According to scalar-relativistic CCSD(T), a single gas-phase pair of neutral P and K atoms (lowest-lying state found, measured from the free-atom dissociation limit) (remark: not checked against measurements) has an interaction energy (2 Å apart) of 2.075 eV, an interaction energy (2.2 Å apart) of 0.753 eV, an interaction energy (2.4 Å apart) of -0.188 eV and an interaction energy (2.6 Å apart) of -0.687 eV.